[DFT (r2SCAN)] amorphous indium gallium oxide with an atomic In:Ga ratio of 1:2, O atom (bonded to 2 In and 2 Ga; 2.51 Å from the defect) at an O vacancy (charge +2; the missing O was bonded to 1 In and 2 Ga; nearest metals Ga at 2.1 Å, Ga at 2.2 Å, In at 2.9 Å, In at 3.3 Å and Ga at 3.4 Å) (remark: not checked against measurements; a learned potential made the glass; without the cell's charged background, about 0.2 eV higher per unit of positive charge; with the core hole its sign may differ): initial-state O 1s binding-energy shift (relative to its element's mean in the defect-free film) = 0.66 eV, initial-state O 1s binding-energy shift (relative to the same atom without the defect) = 0.70 eV
[r2SCAN+rVV10] amorphous Ta2O5 with a surface OH density of 4.7 nm⁻², C atom (in C8H19N2Ta; bonded to 2 H, N and C; C-N 1.47 Å, C-C 1.52 Å) of the adsorbed product of the step O-H* + O-Ta(NtBu)(NEt2)2* → (O)2Ta(NtBu)(NEt2)* + HNEt2 (earlier: Ta(NtBu)(NEt2)3 binds at O-H and loses NEt2 as HNEt2), coverage 0.79 per nm² (remark: one small patch, and a learned potential made the glass; the surface is metastable, as it has a lower form; the product may have lower forms): bond length C-H = 1.10 Å, height above the adsorbate-free surface's top heavy atom = -1.2 Å
[r2SCAN+rVV10] hydroxylated MgO(111), with 13.1 bridging OH per nm², band of the Hf-O stretch of O bonded to Hf and three Mg (mixed with the Mg-O stretch of O bonded to Hf and three Mg; skeletal bend at Mg bonded to six O; one mode per cell) at the reacting site after the step O-H* + HfCl4 → O-HfCl3* + HCl, 0.9 nm² cell (remark: such values missed their lab check in r2SCAN+rVV10; the product may have lower forms): harmonic wavenumber = 712 cm-1
[r2SCAN+rVV10] Hf(NMe2)4 adsorbed on bare anatase TiO2(001), coverage 0.78 per nm², intact (remark: the real surface's reconstruction is left out; the surface is metastable, as it has a lower form; at best metastable, as a reacted form is lower in r2SCAN+rVV10; a bond of the surface opens): net Bader charge on the adsorbate = 0.38 e, vacuum level shift on adsorption = -0.05 eV
[r2SCAN ΔSCF on r2SCAN+rVV10 geometries] amorphous Al2O3 with a surface OH density of 7.2 nm⁻², C atom (bonded to 3 H and C; one of 6 alike) of intact adsorbed W(NtBu)2(NMe2)2, coverage 0.45 per nm² (remark: its lab check passed, but had no case like this; one small patch, and a learned potential made the glass; the surface is metastable, as it has a lower form; at best metastable, as a reacted form is lower): core-level C 1s binding energy (from the vacuum level of the adsorbate-free surface, calibrated to one measured line) = 289.90 eV
[hybrid DFT (HSE06)] h-BN [P63/mmc], C on B's site next to a vacancy of N, at the measured lattice, charge -1, spin 1/2, about C1 symmetry, nucleus: B with 3 N at 1.42 to 1.47 Å, 2.42 Å from the atom with the most spin (remark: this charge is never the stable one; in a test radical the isotropic part was over 25% off the all-electron value): isotropic ¹¹B hyperfine coupling a = 0.44 MHz, axial ¹¹B hyperfine coupling b (A∥ = a + 2b) = 1.64 MHz
[RPBE] Zn at the Σ3 (111)[1-10] symmetric tilt grain boundary (coherent twin) in fcc Rh, 1.33 solute atoms per nm² (remark: the same calculation in r2SCAN missed its lab check): segregation energy from its most stable site in bulk Rh (negative if bound) (most stable site) = -0.09 eV
[DFT (LDA)] wurtzite GaN with 2.08% Li and 4.17% Si on the cation sublattice, stress-free, one quasi-random Ga45Si2LiN48 cell, lowest unconstrained path found for polarization reversal in 48 formula units (remark: not checked against measurements): switching barrier = 112.7 meV per formula unit
[PBE0-D3(BJ) on r2SCAN+rVV10 geometries] amorphous-phase GeO2, one H2 molecule, at one cell's lowest site, centred 3.03 Å from the nearest atom of the undisturbed glass, closest contact H to O 2.83 Å (remark: not checked against measurements; a learned potential made the glass): solution energy (from the free gas, negative if bound) = -0.12 eV
[hybrid DFT (HSE06)] oxygen vacancy (V_O) in amorphous indium gallium zinc oxide with In:Ga:Zn = 1:3:2, mean over 3 sites with 2 Ga + 1 Zn around the O site (remark: a learned potential made the glass; not checked against measurements): lowest single-hop barrier (charge +2, the vacancy moves) = 0.49 eV
[r2SCAN+rVV10] O2 adsorbed on hydroxylated tetragonal SrTiO3(001), SrO-ended, with 3.3 OH that bridge two Sr and 3.3 lattice OH per nm², coverage 0.83 per nm², intact (remark: the real surface's reconstruction is left out; the surface is metastable, as it has a lower form): shortest bond from adsorbate O to surface Sr = 3.09 Å, largest change in O-O bond length on adsorption = 0.000 Å
[HSE06 on r2SCAN geometries] Si [No. 227], interstitial gold atom at a 90° Shockley partial dislocation, Burgers vector 1/6⟨112⟩, line along ⟨110⟩, glide plane (111), core structure: glide set, with the double-period reconstruction, one defect per 15.4 Å of line (remark: the same calculation in r2SCAN missed its lab check): binding energy to the dislocation (positive if they attract, charge +1) = 1.45 eV, binding energy to the dislocation (positive if they attract, charge -1) = 1.70 eV
[r2SCAN+rVV10 on rev-vdW-DF2 geometries] bare CoSi2(111), ending in a Si-Co-Si trilayer, ordered monolayer of the amine C12H27N (R-NH2 → RNH2*, R = dodecyl), 3.28 molecules per nm², 2 per cell (remark: not checked against measurements): reaction energy per molecule (from the uncoated surface and the gas, negative if favourable) = -1.90 eV, work function of the uncoated surface = 5.34 eV
[TASK] Pt_Si–H complex near the SiO2/Si(001) interface (model 3), 3.4 Å into the Si from interface 1 (remark: one site in one model; one charge is only metastable; not checked against measurements): transition level above valence band of Si (-1/-2) = 1.19 eV
[r2SCAN+rVV10] α-cristobalite SiO2(101) with 4.9 single silanols per nm², band of the O-H stretch of weakly hydrogen-bonded OH bonded to Si (the lower in wavenumber of 2 such; one mode per cell) at the reacting site before the step Ge-O-H* + HfCl4 → Ge-O-HfCl3* + HCl (earlier: GeCl4 binds at O-H and loses Cl as HCl, then H2O replaces the grafted group's Cl with OH, releasing HCl (three times)), 1.6 nm² cell (remark: such values missed their lab check in r2SCAN+rVV10): harmonic wavenumber = 3694 cm-1, harmonic wavenumber with D in place of H = 2691 cm-1
[RPBE on r2SCAN geometries] C1 Mo2 [No. 60], Cd dopant on a C site (CdC) (remark: not checked against measurements): solution energy (against bulk Cd and diamond) = 7.91 eV
[CCSD(T)//ωB97X-D3(BJ)] dissociative electron attachment to gas-phase Sb(NCO)3 producing Sb(NCO)2⁻ and NCO (remark: not checked against measurements): thermochemical threshold energy at 0 K = 1.29 eV
[DFT (r2SCAN)] 4H-SiC, Al-vacancy pair (AlSi–VC), on the hexagonal site of Si and the quasi-cubic site of C, net spin 0 μB at charge -1 and 1 μB at charge -2, in a metastable form at charge -1 (remark: the spin is unsure; a lower electronic state was found; such barriers missed their lab check, and real ones can be far lower): classical capture barrier from the configuration-coordinate curves (electron capture at charge -1) = 0.11 eV, Marcus capture barrier (electron capture at charge -1) = 0.10 eV, Marcus capture barrier (hole capture at charge -2) = 2.04 eV
[r2SCAN on r2SCAN+rVV10 geometries] AlN(10-10), with one F on each top Al and one H on each top N, Cl atom (in BCl2; bonded to B; one of 2 alike) of reacted BCl3 (split into BCl2F (with F from the slab, with no bond to the surface) and Cl (on Al)), coverage 1.08 per nm² (remark: other products may be lower): Bader charge of Cl (ground state) = -0.68 e, Bader charge of Cl (with the core hole, counting its charge) = 0.09 e, adsorbate's gain of Bader electrons with the core hole (which overstates the charge transfer) = 0.11, range of the initial-state Cl 2p3/2 shifts over the like atoms (highest less lowest) = 0.10 eV
[DFT (r2SCAN)] monoclinic ZrO2 [No. 14], C interstitial (C_i), net spin 1 μB at charge -1 and 0 μB at charge -2, in a metastable form at charge -1 (remark: one charge is never the lowest (negative U); such energies were too low in their lab check): vertical emission energy if radiative (electron capture at charge -1) = 0.63 eV, vertical photoionization energy (electron release from charge -2) = 2.65 eV
[PBEsol on HSE06 geometries] cubic Y2O3 [Ia-3], Zr on Y's site next to interstitial O, charge 0, spin 1/2, on the Y site with 6 O at a mean 2.28 Å, about C1 symmetry, nucleus: Y with 6 O at 2.25 to 2.30 Å, 4.15 Å from the atom with the most spin (remark: this charge is never the stable one): net spin on the atom (in its Voronoi cell) = 0.006 electrons
[ωB97M-V//ωB97X-D3(BJ)] ligand-exchange reaction MoF5 + Al(N(CH3)2)3 → Mo(N(CH3)2)F4 + Al(N(CH3)2)2F in the gas phase (remark: not checked against measurements; a lower saddle may exist): transition-state enthalpy at 298 K (relative to the separated reactants, doublet path, step 2 of 2) = -183.1 kJ/mol
[harmonic transition-state theory on RPBE//rev-vdW-DF2] the reaction Ru(C2H5)F4* → RuF4* + C2H5* on Al/Ru-terminated RuAl(110) (remark: only an estimate, as no saddle converged): log10 of the forward rate constant in s⁻¹ (200 °C) = -3.0, log10 of the forward rate constant in s⁻¹ (300 °C) = -0.1, log10 of the forward rate constant in s⁻¹ (400 °C) = 1.9, log10 of the backward rate constant in s⁻¹ (300 °C, per site at unit coverages) = -1.0
[BEEF-vdW on rev-vdW-DF2 geometries] clean GaN(10-10) surface, ordered monolayer of the amine C18H39N (R-NH2 → RNH2*, R = octadecyl) (remark: not checked against measurements; a small difference, which magnifies errors; at one density or more, protons moved, so the layer isn't quite the equation's product): reaction energy per added molecule (on going from 2.43 to 3.04 per nm², negative if favourable) = -3.1 eV, reaction energy per added molecule (on going from 3.04 to 4.06 per nm², negative if favourable) = -2.0 eV
[LAK on r2SCAN geometries] a-InGaZnO (In:Ga:Zn = 4:1:1), O atom (bonded to 3 In; 2.99 Å from the defect) at interstitial H (charge -1; as H on metal; nearest metals Ga at 1.6 Å, In at 2.8 Å, In at 3.1 Å, In at 3.3 Å and Ga at 3.3 Å) (remark: such values missed their lab check; a learned potential made the glass; usually not the lowest form at this charge): quadrupole coupling C_Q of ¹⁷O = 5.76 MHz
[ωB97M-V/SMD//B3LYP-D4] first intermediate in the aqueous cleavage of the Ta-O bond of TaO(OH)2-OTaO(OH)2 (a cluster model of Ta2O5) by NH2OH (by its O), 3 further explicit waters, etchant at 1 mol/L, a path on which the metal first binds the new group; at this point: with the bond whole and a new group other than water on the metal: Ta-O Wiberg bond order (bond to the leaving group) = 0.74
[DFT (r2SCAN)] O_i in a-In-Ga-Zn-O (In:Ga:Zn = 3:2:1) (remark: a learned potential made the glass; not checked against measurements; it may sooner change its charge at some sites; a lower hop is often missed): standard deviation over sites of the lowest single-hop barrier (charge -2, the spare oxide ion moves on) = 0.26 eV
[ωB97X-D3(BJ)] intermediate of the gas-phase ligand exchange Zr(N(CH3)2)4 + AlCl3 → Zr(N(CH3)2)3Cl + Al(N(CH3)2)Cl2, singlet, with both the old and the new bonds, off the path: Al-N distance (bond that the reaction forms) = 1.89 Å, Al-N Mayer bond order (bond that the reaction forms) = 0.70
[transition-state theory on RPBE with r2SCAN+rVV10's prefactor] individual gallium atom adsorbed on TiN(111) with a full oxygen adlayer continuing the nitrogen sublattice (remark: the same calculation in r2SCAN+rVV10 missed its lab check on barriers; an idealized termination; only a scale, as the barrier is under 3 kT): rate per path of hopping in the easiest direction (25 °C) = 6e+11 s⁻¹, rate per path of hopping in the easiest direction (100 °C) = 7.3e+11 s⁻¹, rate per path of hopping in the easiest direction (250 °C) = 9.1e+11 s⁻¹, rate per path of hopping in the easiest direction (400 °C) = 1e+12 s⁻¹
[optB88-vdW//rev-vdW-DF2] surface reaction NH2N_ads → NHN_ads + H_ads on single-crystal Ir(100) (remark: the same calculation in rev-vdW-DF2 missed its lab check): activation barrier from the adsorbed reactant = 0.84 eV
[HISS] near-interfacial O vacancy in the Al2O3/InAs(001) heterostructure (In-terminated substrate), 3.2 Å into the amorphous Al2O3 from interface 2, the lower cation-terminated (001) face of InAs against Al2O3, at a site bonded to 3 Al (remark: one site in one model; includes a wider rearrangement of the stack; a nearby site is lower; a lower state of another sort isn't counted; a lower structure may be missing; the same calculation in HSE06 missed its lab check): effective correlation energy U (charge +1) = -2.76 eV
[optB88-vdW//rev-vdW-DF2] the reaction TiF4* → TiF3* + F* on Si-terminated C54-TiSi2(111) precovered with 5.9 I per nm², 1.36 nm² cell (remark: the same calculation in rev-vdW-DF2 missed its lab check on clean surfaces' barriers; the layer has a lower arrangement that the search missed; the surface itself rearranges; a lower path, on which other bonds change too, may exist; DFT didn't follow the whole path): activation barrier from the adsorbed reactant = 1.78 eV, energy of the transition state relative to the gas-phase reactant = 1.37 eV, energy of the transition state less that on the clean surface, both relative to the gas = 1.56 eV